Task: estimate the r2SCAN on a learned potential's paths result for Ge migration by the interstitial mechanism in YNiGe3 (space group Cmmm) (path: the easiest that leads in all three directions).
Answer: activation energy for migration in all three dimensions 1.98 eV

Task: estimate the hybrid DFT (HSE06) result for an In–Li defect pair (In_Zn–Li_Zn) in zinc oxide (remark: Li_Zn probably holds its hole too weakly here).
Answer: pair binding energy (Fermi energy at mid-gap, energy released on pairing) 0.56 eV and pair binding energy (Fermi energy at the conduction band edge, energy released on pairing) 0.56 eV

Q: What does hybrid DFT (HSE06) give for monoclinic antimony oxysulfide (space group C2/m)?
A: The calculated 1L band gap is 2.74 eV.

Task: estimate the DFT (r2SCAN) result for a rhombohedral copper hydrogen phosphate(10-11) slab (space group R-3) (top layer Cu, then HO4, from the bulk band edges).
Answer: conduction band minimum below the vacuum level 5.85 eV

Task: estimate the r2SCAN+rVV10 with HSE06 band edges result for a Br substitutional on Se (Br_Se) in monoclinic CsTeSe3 (space group P21/c) (lattice site 4e (0.35, 0.01, 0.71), growth environment where the defect forms most readily) (remark: further charges may be stable).
Answer: formation energy E_f of the defect with charge +1 for a Fermi level at the top of the valence band 0.75 eV and formation energy E_f of the defect with charge -1 for a Fermi level at the top of the valence band 1.46 eV

Task: estimate the r2SCAN with HSE06 band edges result for a vacant O site (Va_O) in hexagonal BaGeSi3O9 (space group P-6c2) (Wyckoff site 6k, x = 0.41, y = 0.26, z = 0.25, growth conditions minimizing the defect formation energy) (remark: further charges may be stable).
Answer: defect formation enthalpy with the Fermi energy at midgap 3.14 eV

Task: estimate the DFT (r2SCAN) result for the (10-11) surface of Mg2B (space group P-3m1) (ending in Mg over Mg and B).
Answer: isotropic surface stress f (tensile positive) 1.3 N/m

Q: What does r2SCAN+rVV10 give for the (001) surface of MgHgCd2S4 (space group I-42m) (ending in half a plane of Cd over 2 S, from the bulk band edges)?
A: The conduction band minimum below the vacuum level is 4.32 eV.

Task: estimate the r2SCAN+rVV10 with HSE06 band edges result for a Br substitutional on S (Br_S) in orthorhombic palladium disulfide (in the growth limit that most favours this defect).
Answer: formation energy E_f of the defect with charge -1 for a Fermi level at the top of the valence band 2.56 eV

Task: estimate the DFT (r2SCAN) result for a triclinic Bi4Nb2O11(010) slab (space group P-1) (top layer BiO, then O).
Answer: outward relaxation of surface O atoms relative to the slab center -0.16 Å and outward relaxation of surface Bi atoms relative to the slab center -0.32 Å

Q: What does DFT (r2SCAN) give for a triclinic Ca2CrN3(001) slab (space group P-1) (top layer N, then Ca)?
A: The outward relaxation of surface N atoms relative to the slab center is -0.08 Å.

Q: What does DFT (r2SCAN) give for the (112) surface of ScMn2BC (space group Cmcm) (ending in Mn over B)?
A: The specific surface energy is 1.99 J m-2.

Q: What does r2SCAN+rVV10 with HSE06 band edges give for a vacant W site (Va_W) in 2H-tungsten diselenide (space group P63/mmc)?
A: The acceptor ionization energy (0/1−) is 0.51 eV, the (0/1−) thermodynamic transition level below the conduction band edge is 0.99 eV, the (1−/2−) thermodynamic transition level above the valence band edge is 0.93 eV, the (1−/2−) thermodynamic transition level below the conduction band edge is 0.57 eV, the (2−/3−) thermodynamic transition level above the valence band edge is 1.47 eV and the (2−/3−) thermodynamic transition level below the conduction band edge is 0.03 eV.

Task: estimate the hybrid DFT (HSE06) result for a Mg–Si defect pair (Mg_Al–Si_Al) in alpha-alumina (remark: shallow levels aren't counted).
Answer: most positive stable net charge 1 e

Q: What does r2SCAN+rVV10 give for a rhombohedral Rb3Sc2Cl9(01-12) slab (space group R-3c) (top layer a half layer of Cl, then Rb)?
A: The isotropic surface stress f (tensile positive) is 0.3 N/m.

Task: estimate the r2SCAN+U+rVV10 result for a monoclinic titanium trichloride(001) slab (space group C2/c) (top layer 3 Cl, then 2 Ti, pattern: 1 of 2 that end so, from the bulk band edges).
Answer: conduction band minimum below the vacuum level 4.94 eV

Q: What does hybrid DFT (HSE06) give for interstitial Hf (Hf_i) in tetragonal hafnium oxide (remark: further charges may be stable)?
A: The spectral width of the emission at T = 300 K (h⁺ capture, initial q = +3) is 0.60 eV.

Task: estimate the DFT (r2SCAN) result for the (101) surface of Sr2Fe2OSe2F2 (space group I4/mmm) (ending in FeO over Sr, from the bulk band edges).
Answer: conduction band minimum below the vacuum level 2.51 eV

Task: estimate the r2SCAN with HSE06 band edges result for a vacant O site (Va_O) in double perovskite Ba2TmNbO6 (remark: further charges may be stable).
Answer: no. of unpaired electrons for defect charge +2 0.00, no. of unpaired electrons for defect charge +1 1 and no. of unpaired electrons for defect charge 0 0.00

Q: What does r2SCAN+rVV10 with HSE06 band edges give for Al on Ge's site in beta-GeS2 (space group P21/c) (site 4e at 0.17 0.69 0.78)?
A: The acceptor ionization energy (0/1−) is 0.98 eV and the (0/1−) thermodynamic transition level below the conduction band edge is 2.49 eV.

Q: What does r2SCAN+rVV10 with HSE06 band edges give for a vacant Be site (Va_Be) in alpha-beryllium iodide (at the chemical potentials of the host's decomposition phases)?
A: The formation energy E_f of the defect with charge +2 for a Fermi level at the top of the valence band is 3.34 eV, the formation energy E_f of the defect with charge +1 for a Fermi level at the top of the valence band is 2.92 eV, the formation energy E_f of the defect with charge 0 for a Fermi level at the top of the valence band is 3.24 eV, the formation energy E_f of the defect with charge -1 for a Fermi level at the top of the valence band is 4.46 eV and the formation energy E_f of the defect with charge -2 for a Fermi level at the top of the valence band is 6.76 eV.

Q: What does r2SCAN on a learned potential's paths give for Sr migration by the vacancy mechanism in Sr2Ti7O16 (space group R-3) (charge: 2, path: the easiest)?
A: The migration energy ΔEm is 1.28 eV.

Q: What does r2SCAN with HSE06 band edges give for a Sb substitutional on Sn (Sb_Sn) in Heusler Ru2TiSn (space group Fm-3m) (in the growth limit that most favours this defect) (remark: further charges may be stable)?
A: The formation energy E_f of the defect with charge +1 for a Fermi level at the top of the valence band is -0.05 eV and the formation energy E_f of the defect with charge 0 for a Fermi level at the top of the valence band is 0.61 eV.

Task: estimate the r2SCAN+rVV10 result for the (101) surface of Ba3TiS5 (space group I4/mcm) (ending in half a plane of S over Ba, from the bulk band edges).
Answer: conduction band minimum below the vacuum level 3.58 eV

Q: What does r2SCAN with HSE06 band edges give for a Ni substitutional on Cu (Ni_Cu) in monoclinic CuAlTeS (space group Cc) (in the growth limit that most favours this defect)?
A: The formation energy E_f of the defect with charge +1 for a Fermi level at the top of the valence band is 0.06 eV, the formation energy E_f of the defect with charge 0 for a Fermi level at the top of the valence band is 0.69 eV and the formation energy E_f of the defect with charge -1 for a Fermi level at the top of the valence band is 2.41 eV.

Q: What does DFT (r2SCAN) give for a monoclinic Y2OS2(100) slab (space group P21/c) (top layer S, then Y, from the bulk band edges)?
A: The conduction band minimum below the vacuum level is 2.33 eV.

Q: What does r2SCAN with HSE06 band edges give for interstitial Si (Si_i) in monoclinic Ag2SiSe3 (space group P21/c) (in the growth limit that most favours this defect) (remark: further charges may be stable)?
A: The defect formation enthalpy with the Fermi energy at midgap is 2.37 eV.

Q: What does DFT (r2SCAN) give for a rhombohedral Sr2Zr7O16(11-23) slab (space group R-3) (top layer 2 O, then 3 O)?
A: The specific surface energy is 0.95 J m-2.

Q: What does DFT (r2SCAN) give for an orthorhombic Sc4O4S3(100) slab (space group Amm2) (top layer a half layer of ScO, then S)?
A: The specific surface energy is 0.98 J m-2.

Task: estimate the DFT (r2SCAN) result for a tetragonal La2MnPt3Si4(112) slab (space group P-4m2) (top layer Pt, then Si).
Answer: outward relaxation of surface Pt atoms relative to the slab center -0.32 Å

Task: estimate the DFT (r2SCAN) result for N on As's site next to O on As's site in zinc-blende GaAs (space group F-43m).
Answer: lowest energy found at a separation of 5.67 Å relative to the nearest-neighbor pair (charge state +1) 0.16 eV

Task: estimate the r2SCAN+rVV10 result for a random mixed crystal of Nb0.524Ta0.476Te2 (space group C2/m).
Answer: average volume per atom 26.7 Å^3/atom